crystal; symmetry; case; theory; remark; result
Hf2CoRhSb2; I-42d; -; Meep, on r²SCAN with the gap of HSE06; -; "wire-grid polarizer extinction ratio at 365 nm 54.5 dB; pass-axis transmittance of the wire grid at 365 nm 56 %"
CuPtO2; Pmmm; -; Meep, on r²SCAN+U; -; "wire-grid polarizer extinction ratio at 365 nm 4.8 dB; pass-axis transmittance of the wire grid at 365 nm 80 %"
CaBe2As2; P-3m1; -; Meep, on r²SCAN with the gap of HSE06; -; "wire-grid polarizer extinction ratio at 365 nm 18.9 dB; pass-axis transmittance of the wire grid at 365 nm 71 %"
half-Heusler ScNiBi; F-43m; -; Meep, on r²SCAN with the gap of HSE06; -; "wire-grid polarizer extinction ratio at 365 nm 37.1 dB; pass-axis transmittance of the wire grid at 365 nm 63 %"
Zr2OsPtSb2; P21/m; -; Meep, on r²SCAN; -; "wire-grid polarizer extinction ratio at 365 nm 35.3 dB; pass-axis transmittance of the wire grid at 365 nm 64 %"
W3Mn; Fm-3m; -; Meep, on r²SCAN+rVV10; -; "wire-grid polarizer extinction ratio at 365 nm 39.3 dB; pass-axis transmittance of the wire grid at 365 nm 64 %"
PdRh3Mo2O12; Cmm2; gap: HSE06, wavelength: 365, period: 100, width: 30, height: 150; Meep, on r²SCAN+U; -; "wire-grid polarizer extinction ratio at 365 nm 17.9 dB; pass-axis transmittance of the wire grid at 365 nm 69 %"
AgSi2As3; Cmc21; gap: G0W0, wavelength: 365, period: 100, width: 30, height: 150; Meep, on r²SCAN with the gap of G₀W₀@r²SCAN; -; "wire-grid polarizer extinction ratio at 365 nm 44.1 dB; pass-axis transmittance of the wire grid at 365 nm 60 %"
Bi2O2Te; I4/mmm; -; Meep, on r²SCAN with the gap of HSE06; -; "wire-grid polarizer extinction ratio at 365 nm 45.9 dB; pass-axis transmittance of the wire grid at 365 nm 60 %"
RhAsSe; Pbca; -; Meep, on r²SCAN+rVV10 with the gap of HSE06; -; "wire-grid polarizer extinction ratio at 365 nm 52.4 dB; pass-axis transmittance of the wire grid at 365 nm 58 %"
InAl3Bi4; I-42m; -; Meep, on r²SCAN; -; "wire-grid polarizer extinction ratio at 365 nm 52.7 dB; pass-axis transmittance of the wire grid at 365 nm 58 %"
TiRe4N3; P-6m2; -; Meep, on r²SCAN; -; "wire-grid polarizer extinction ratio at 365 nm 58.2 dB; pass-axis transmittance of the wire grid at 365 nm 59 %"
VO2; Pmma; -; Meep, on r²SCAN+U with the gap of HSE06; -; "wire-grid polarizer extinction ratio at 365 nm 8.7 dB; pass-axis transmittance of the wire grid at 365 nm 82 %"
ordered ScZr0.8Ti0.2CoNiAs2; R3m; -; Meep, on r²SCAN with the gap of HSE06; -; "wire-grid polarizer extinction ratio at 365 nm 56.0 dB; pass-axis transmittance of the wire grid at 365 nm 59 %"
half-Heusler NbIrGe; F-43m; gap: HSE06, wavelength: 365, period: 100, width: 30, height: 150; an index that was given by hand; a lower bound, with an index that was given by hand; wire-grid polarizer extinction ratio at 365 nm 67.6 dB
Ba6Pb10Zr5O16Se4S6; I4/mmm; -; Meep, on r²SCAN with the gap of HSE06; -; "wire-grid polarizer extinction ratio at 365 nm 39.9 dB; pass-axis transmittance of the wire grid at 365 nm 63 %"
Ag2CuO4; Pc; -; Meep, on r²SCAN+U with the gap of HSE06; -; "wire-grid polarizer extinction ratio at 365 nm 32.4 dB; pass-axis transmittance of the wire grid at 365 nm 64 %"
BiSiTe3; R-3; gap: HSE06, wavelength: 365, period: 100, width: 30, height: 150; an index that was given by hand; with an index that was given by hand; "wire-grid polarizer extinction ratio at 365 nm 60.7 dB; pass-axis transmittance of the wire grid at 365 nm 58 %; refractive index n of the film at 365 nm 3.97; optical constant k of the film at 365 nm 2.39"
LiGaAlSiSb; R3m; -; Meep, on r²SCAN with the gap of HSE06; -; "wire-grid polarizer extinction ratio at 365 nm 49.2 dB; pass-axis transmittance of the wire grid at 365 nm 50 %"
CaLa3Al6Th4Si6O10; R3m; -; Meep, on r²SCAN; -; "wire-grid polarizer extinction ratio at 365 nm 31.5 dB; pass-axis transmittance of the wire grid at 365 nm 65 %"
Ag2Pd3O9; Cmmm; gap: HSE06, wavelength: 365, period: 100, width: 30, height: 150; Meep, on r²SCAN; -; "wire-grid polarizer extinction ratio at 365 nm 25.4 dB; pass-axis transmittance of the wire grid at 365 nm 65 %"
Sc4Ni2Rh2SnTe3; Cmm2; -; Meep, on r²SCAN with the gap of HSE06; -; "wire-grid polarizer extinction ratio at 365 nm 35.7 dB; pass-axis transmittance of the wire grid at 365 nm 63 %"
half-Heusler HfPdSn; -; gap: G0W0, wavelength: 365, period: 100, width: 30, height: 150; Meep, on r²SCAN with the gap of G₀W₀@r²SCAN; -; "wire-grid polarizer extinction ratio at 365 nm 47.5 dB; pass-axis transmittance of the wire grid at 365 nm 60 %"
Sc3TiRu4; Im-3m; -; Meep, on r²SCAN; -; "wire-grid polarizer extinction ratio at 365 nm 40.4 dB; pass-axis transmittance of the wire grid at 365 nm 63 %"
CuTaSe2; P63mc; -; Meep, on r²SCAN; -; "wire-grid polarizer extinction ratio at 365 nm 26.7 dB; pass-axis transmittance of the wire grid at 365 nm 66 %"
CuCr5S8; F-43m; -; Meep, on r²SCAN; -; "wire-grid polarizer extinction ratio at 365 nm 21.0 dB; pass-axis transmittance of the wire grid at 365 nm 68 %"
Sc2NbVIr4Sb4; I-4; -; Meep, on r²SCAN with the gap of HSE06; -; "wire-grid polarizer extinction ratio at 365 nm 52.0 dB; pass-axis transmittance of the wire grid at 365 nm 56 %"
α-As2Se3; -; -; Meep, on r²SCAN+rVV10 with the gap of HSE06; -; "wire-grid polarizer extinction ratio at 365 nm 26.0 dB; pass-axis transmittance of the wire grid at 365 nm 64 %"
Ti3Re6Al; Amm2; gap: HSE06, wavelength: 365, period: 100, width: 30, height: 150; Meep, on PBEsol; -; "wire-grid polarizer extinction ratio at 365 nm 45.2 dB; pass-axis transmittance of the wire grid at 365 nm 62 %"
Bi3TiO7; C2221; -; Meep, on r²SCAN; -; "wire-grid polarizer extinction ratio at 365 nm 8.3 dB; pass-axis transmittance of the wire grid at 365 nm 82 %"
ZrNiGe half-Heusler; -; gap: HSE06, wavelength: 365, period: 100, width: 30, height: 150; an index that was given by hand; with an index that was given by hand; "wire-grid polarizer extinction ratio at 365 nm 61.1 dB; pass-axis transmittance of the wire grid at 365 nm 58 %; refractive index n of the film at 365 nm 4.00; optical constant k of the film at 365 nm 2.38"
NiGeTe; Pbca; -; Meep, on r²SCAN; -; "wire-grid polarizer extinction ratio at 365 nm 33.7 dB; pass-axis transmittance of the wire grid at 365 nm 67 %"